| compound | space group | system | method | remark | result |
|---|---|---|---|---|---|
| MoWGeSi₃ | P4mm, no. 99 | - | DFT-PBEsol | - | DOS within ~0.2 eV of E_F 0.104 states/eV per atom |
| Al₃Co₄Ti₂ | P-3m1, no. 164 | - | DFT-PBEsol | - | DOS within ~0.2 eV of E_F 0.617 states/eV per atom; spin polarization near E_F 36.97 %; Voigt–Reuss–Hill shear modulus 52.71 GPa; VRH-averaged elastic modulus E 143.8 GPa; stiffness matrix element C11 312.5 GPa; stiffness matrix element C12 140.6 GPa |
| Mo₃Ta₄ | C2/m, no. 12 | +1% equibiaxial strain in (001), other strain components zero | SOGGA11 | - | DOS within ~0.2 eV of E_F 0.705 states/eV per atom; elastic strain energy 4.369 meV/atom; average in-plane stress (σ_xx + σ_yy)/2 (tensile > 0) 4.479 GPa |
| InZr₂ | Cmcm, no. 63 | with the lattice vectors of Ti₂In | DFT (LDA) | - | DOS within ~0.2 eV of E_F 0.765 states/eV per atom |
| PbGa₃Ba₄ | Pmm2, no. 25 | - | WC | - | DOS within ~0.2 eV of E_F 0.984 states/eV per atom |
| Ni2AuIn | P4/mmm | +1.5% biaxial strain in the (100) plane | LAK | - | DOS within ~0.2 eV of E_F 0.319 states/eV per atom; average electron speed at the Fermi level 3.780 10⁵ m/s |
| Ba2SnAl | R3m | on the lattice of Ba2GaAl | TM | doubtful | DOS within ~0.2 eV of E_F 0.841 states/eV per atom; average electron speed at the Fermi level 3.101 10⁵ m/s |
| In3Te4 | R-3m | -1.5% uniaxial strain along [0001] | HSE06+D3(BJ) | - | DOS within ~0.2 eV of E_F 0.181 states/eV per atom; elastic strain energy 0.828 meV/atom; uniaxial stress (tension positive) -0.633 GPa |
| Sr4SiGe3 | Cm | - | BEEF-vdW | - | DOS within ~0.2 eV of E_F 0.355 states/eV per atom |
| Pb₂Zn₂As₃P | C2, no. 5 | - | N12 | - | DOS within ~0.2 eV of E_F 0.035 states/eV per atom |
| AlPtNiRu | F-43m, no. 216 | - | optB88-vdW+SOC | - | DOS within ~0.2 eV of E_F 1.434 states/eV per atom |
| Cu₂Pt | P-3m1, no. 164 | - | DFT (LDA) | - | DOS within ~0.2 eV of E_F 0.362 states/eV per atom; average electron speed at the Fermi level 8.161 10⁵ m/s |